- Mg3HfZr3 (P63/m): r2SCAN meta-GGA bulk modulus B 73 GPa
- lammerite (Cu3(AsO4)2) (P21/c): r2SCAN meta-GGA bulk modulus B 110 GPa
- GeSb4S7 (P-3m1): r2SCAN+rVV10 bulk modulus B 39 GPa
- La3GaN (Pm-3m): r2SCAN+rVV10 bulk modulus B 72 GPa
- Mg2NiSi2 (C2/m): r2SCAN meta-GGA bulk modulus B 96 GPa
- Sr3Mg7Sn4 (C2/m): r2SCAN meta-GGA bulk modulus B 40 GPa
- Co5NiGa6 (Cmmm): r2SCAN meta-GGA bulk modulus B 179 GPa
- MnFeAl (P4/nmm): r2SCAN meta-GGA bulk modulus B 108 GPa
- M-type GdTaO4 (C2/c): r2SCAN meta-GGA bulk modulus B 158 GPa
- LaNi5As2 (Immm): r2SCAN meta-GGA bulk modulus B 141 GPa
- ScAu4Si2 (Cmmm): r2SCAN meta-GGA bulk modulus B 127 GPa
- FeRhPt6 (P4/mmm): r2SCAN meta-GGA bulk modulus B 253 GPa